formula  symmetry  theory  calculated widest gap near the Fermi level [eV]  calculated gap between filled and empty levels [eV]
In₅GaSe₃S₃  P3m1  HSE06+D3  1.487  1.487